Calculated properties

At the r2SCAN level, MnNi12Sn3 (space group P4/mmm) shows an atomic volume of 12.2 A^3/atom.

According to r²SCAN shifted to the HSE06 gap, ordered Ba0.25Sr0.75ZrO3 (space group No. 6) has a refractive index at 18° from [001] at a wavelength of 589 nm of 2.03, a refractive index nb at 589 nm of 2.03 and a refractive index n at 18° from [100] (λ = 589 nm) of 2.04.

At the r2SCAN level, RhZnLa2O6 (space group No. 148) shows a La-5d N(EF) per eV per La atom of 0.022, a La-4f N(EF) per eV per La atom of 0.007, a Zn-3d N(EF) per eV per Zn atom of 0.010, a Rh-4d N(EF) per eV per Rh atom of 0.70 and an O-2p N(EF) per eV per O atom of 0.081.

At the r²SCAN shifted to the HSE06 gap level, Tb3CuSiS7 (space group P63) shows an ordinary-ray index of refraction at a wavelength of 589 nm of 2.75 and a nc(589 nm) of 2.65.

At the r²SCAN+U level, RhCoCsF6 (space group No. 74) shows a nearest-neighbour Rh–F distance of 1.98 Å, a nearest-neighbour Co–F distance of 1.99 Å and a nearest-neighbour Cs–F distance of 3.13 Å.

According to r2SCAN, AlZn4Sr5 (space group No. 123) has an interband contribution to ε2 at 3 eV of 4.1 and an interband contribution to ε2 at 5 eV of 4.8.

At the r2SCAN level, BiAlPd2Zr2 (space group No. 122) shows a ΔE_hull of 13 meV/atom, an atomization energy per atom of 4.96 eV atom⁻¹, a density of 8.23 g cm⁻³ and a formation energy per atom including spin-orbit coupling of -0.695 eV atom⁻¹.

At the r2SCAN level, Y4N3 (space group Pm-3m) shows an unscreened intraband plasma energy of 3.27 eV, an energy of the lowest-lying plasmon of 12.75 eV, an opaque-surface solar absorptance α_sol of 61 %, a daylight transmission at 10 nm thickness of 58 % and a mean ε2 over 800–2500 nm (interband only, no Drude term) of 14.

At the r2SCAN level, RuSr2SbO6 (space group No. 14) shows a C11 of 243 GPa, a C12 of 136 GPa, a C13 of 129 GPa, a C22 of 238 GPa, a C23 of 110 GPa and a C33 of 273 GPa.

At the r2SCAN level, TaInMg2O6 (space group No. 146) shows an electron effective mass m* of 1.20 m_e.

At the r²SCAN shifted to the HSE06 gap+SOC level, BiCsBrF3 (space group No. 12) shows a n(0) of 1.79, an ε_inf of 3.21, an optical constant n at 589 nm of 1.84, a birefringence Δn at long wavelengths of 0.099, an optical birefringence at 589 nm of 0.120 and a constringence of 21.

According to r2SCAN, PaMn2Li3Se6 (space group No. 12) has an E_form of -1.34 eV atom⁻¹.

At the r²SCAN+rVV10 level, Ba2InSbAs (space group P21/m) shows an As-4p N(EF) per eV per As atom of 0.33.

At the r2SCAN level, Ir5Cr4V (space group No. 123) shows a ⟨V_Bader⟩(V) of 8.9 Å³, a ⟨V_Bader⟩(Cr) of 9.6 Å³ and a ⟨V_Bader⟩(Ir) of 17.8 Å³.

At the r²SCAN+U+rVV10 level, VNaK2I6 (space group No. 148) shows a mean atoms-in-molecules (AIM) charge on K of 0.85 e, a mean atoms-in-molecules (AIM) charge on Na of 0.86 e, a mean atoms-in-molecules (AIM) charge on V of 1.47 e and a mean atoms-in-molecules (AIM) charge on I of -0.67 e.

At the r2SCAN level, Pa2BiTlO8 (space group No. 82) shows a me* in the ab plane of 1.6 m_e.

According to r²SCAN+U, PuZn3Cs2F12 (space group No. 12) has an absolute local spin moment on Pu including SOC of 3.37 Bohr magnetons and a total spin magnetic moment with spin-orbit coupling of 3.86 μB per formula unit.

At the r2SCAN level, Rh2MgSb (space group No. 139) shows a ⟨V_Bader⟩(Mg) of 5.1 Å³, a ⟨V_Bader⟩(Rh) of 19.4 Å³ and a ⟨V_Bader⟩(Sb) of 18.6 Å³.

At the r2SCAN level, Ba2Y2Zn8O13 (space group Cm) shows a 5p-projected electron count per Ba site in the occupied bands of 5.9, a barycentre of the filled part of the Ba 5p band referenced to the valence band edge Ev of -11.38 eV, a 4d-projected electron count per Y site in the occupied bands of 1.2, a barycentre of the filled part of the Y 4d band referenced to the valence band edge Ev of -2.83 eV, a 3d-projected electron count per Zn site in the occupied bands of 9.9 and a barycentre of the filled part of the Zn 3d band referenced to the valence band edge Ev of -4.72 eV.

At the r2SCAN level, Ho3PON4 (space group No. 140) shows a nitrogen electric field gradient (Vzz) of -2.36 ×10²¹ V/m², an asymmetry parameter of the electric field gradient at N of 0.72, a N quadrupolar coupling constant CQ (absolute value) of 1.17 MHz and a highest nuclear quadrupole resonance frequency of nitrogen of 1.09 MHz.

According to r²SCAN+rVV10, C3H9BF3P (space group No. 11) has a m*h,∥c of 0.84 m_e and a m*h,b of 12 m_e.

At the r2SCAN level, In5RhCe (space group No. 123) shows an E_form of -0.57 eV atom⁻¹.

At the r2SCAN level, BeLaH5 (space group No. 44) shows a 5d-projected electron count per La site in the occupied bands of 1.7, a mean energy of the filled lanthanum 5d states measured from the Fermi level of -5.62 eV, a 4f-projected electron count per La site in the occupied bands of 0.3, a mean energy of the filled lanthanum 4f states measured from the Fermi level of -3.49 eV, a 1s-projected electron count per H site in the occupied bands of 1.1 and a mean energy of the filled hydrogen 1s states measured from the Fermi level of -5.50 eV.

At the r2SCAN level, EuO2 (space group C2/m) shows a maximum spin moment within an atomic sphere of 5.98 Bohr magnetons.